According to PET-MAD-S 1.6 (machine-learned potential), Ta3W (P4/mmm) has a volume per atom of 17.4 Å^3/atom. At the r2SCAN level, Sr₃ReO₆ (No. 87) shows a volume per atom of 14.7 Å^3/atom. According to PBEsol, BaSnGe (P2/c) has a volume per atom of 30.9 Å^3/atom. According to PET-OMat-S (machine-learned potential), GaAl₂P₃ (No. 157) has a volume per atom of 20.9 Å^3/atom.